[r2SCAN+D3(BJ)] rhombohedral TiSeHBr (R3m, #160), at the lattice parameters of HfSeHBr: calculated energy gap = 1.16 eV
[MGGAC] rhombohedral CaSnC2O6 (R-3, #148), ε_biax = +3% in the (0001) plane (remark: doubtful): electron effective mass = 1.51 m_0
[DFT-HSE06] cubic NbRu2Li (Fm-3m, #225): calculated energy gap = 0.00 eV
[HISS] triclinic C8H6N2O2Se4 (P-1, #2), at 1.5 GPa: calculated direct band gap = 1.316 eV, harmonic average of the effective mass of holes over crystal directions = 0.412 m_0
[DFT-HSE06] rhombohedral ZnPbO3 (R32, #155): ΔHf = -1.01 eV per atom
[DFT-r2SCAN] PdPb3P4 (I-42m): ΔHf = 0.08 eV per atom
[DFT-PBEsol] tetragonal BaNiSn3 (I4mm, #107): density of states N(E) averaged over approximately EF ± 0.2 eV = 0.369 states/eV per atom
[rev-vdW-DF2] trigonal HfZr2Se6 (P-31c, #163): ΔHf = -1.37 eV per atom